Computed values

With rev-vdW-DF2, we obtain for the HCOOH* → HCO* + OH* step on acac-precovered Ru(0001) (2.5 acac nm⁻²) (1.59 nm² cell, acac: acetylacetonate) a length of the breaking C-O bond in the transition state of 1.95 Å, a magnitude of the imaginary vibrational wavenumber at the saddle point, slab kept rigid of 274 cm^-1, a net Bader charge on the adsorbate in the activated complex of -0.73 e and a zero-point vibrational energy correction to the forward reaction barrier of -0.06 eV.